HSE06 on r2SCAN geometries predicts that an O atom (bonded to 3 In and 1 Zn at 1.93 to 2.49 Å) in amorphous indium gallium zinc oxide with an atomic ratio of In:Ga:Zn = 4:1:1 (melt-quench model no. 4, without defects) (remark: such values missed their lab check; a learned potential made the glass) has an oxygen-17 quadrupolar coupling C_Q of 1.64 MHz.

LAK with a full core hole on r2SCAN geometries gives an O atom (neighbours Zn at 1.87 Å (which has 4 O), Zn at 2.00 Å (4 O), In at 2.23 Å (5 O), In at 2.40 Å (6 O)) in non-crystalline In-Zn oxide of metal composition In:Zn = 1:1 (non-defective cell, melt-quench realization 1, spectrum broadened by 1 eV, photon energies calibrated using the experimental ZnO peak) (remark: not checked against measurements; a learned potential made the glass) an O K-edge XANES peak height (absolute cross section, peak 1 of 5) of 0.89 Mb, an O K-edge XAS intensity at the top of peak 2 of 5 (as a cross section) of 0.88 Mb, a maximum cross-section of the 3rd of 5 peaks in the O K-edge absorption spectrum of 0.82 Mb, an O K-edge XAS peak cross-section (peak 4 of 5) of 0.43 Mb and an O K-edge XAS peak cross-section (peak 5 of 5) of 0.47 Mb.